Computed values

Q: What does r²SCAN give for the cubic YPdCu$_{4}$(100) surface (space group F$\bar{4}$3m)?
A: The surface energy is 1.55 J/m2.

Task: estimate the r2SCAN+rVV10 result for orthorhombic TlSrBr$_{2}$Cl (space group Cmcm).
Answer: bulk modulus 24 GPa

Q: What does r²SCAN give for monoclinic PbMgMo$_{3}$O$_{12}$ (space group P2$_{1}$/c)?
A: The shear modulus is 20 GPa and the Young's modulus is 46 GPa.

Task: estimate the r²SCAN result for the (11-21) surface of TaWSi4 (space group P6422).
Answer: surface energy 2.12 J/m2